First-principles data

1. SnPtS2Te2 in P2/m: HSE06+D3(BJ) bulk modulus B$_0$ 46 GPa
2. Nb$_2$PtS$_4$Se$_2$ in #156: HSE06+D3(BJ) bulk modulus B$_0$ 57 GPa